First-principles data

Compound, Space group, System, Method, Result
Ba2CuZn3Sn4, C222, "Bi substituting for Sn (site 1 of 3), 1 in 12", BEEF-vdW, DOS near EF (about ±0.4 eV) 0.339 states/eV per atom
La2RhPt3Si4, P-4m2, -, PBEsol, bulk elastic modulus 158 GPa
Ta3Si, No. 82, -, TASK, DOS near EF (about ±0.4 eV) 0.542 states/eV per atom
Ni9PtMn2, No. 164, -, PBEsol, atomic volume 11 Å³ per atom